Simulation summary

Pb2SSe [P2/m], (110) surface, 3.7 Å film by LDA (remark: doubtful: it includes the strain energy of another functional's geometry) → surface energy per unit area 0.71 J m-2